elementary step BHOH* + * → BH* + OH* on Mo(110)
functional: rev-vdW-DF2
breaking B-O bond distance at the TS: 2.12 Å
ν_imag of the transition state (magnitude, slab frozen): 299 cm-1
transition-state net Bader charge of the adsorbate: -0.91 e
zero-point vibrational energy correction to the forward reaction barrier: -0.06 eV

BOH* → OH* + B* on Ru(0001)
functional: rev-vdW-DF2
breaking B-O bond distance at the TS: 2.03 Å
ν_imag of the transition state (magnitude, slab frozen): 309 cm-1
transition-state net Bader charge of the adsorbate: -0.31 e
zero-point vibrational energy correction to the forward reaction barrier: -0.03 eV